With PET-MAD-S 1.6 (machine-learned potential), we obtain for Pb4SSe3 (Pmmm) a lowest optical phonon frequency at Γ (imaginary shown as negative) of -45.74 cm⁻¹.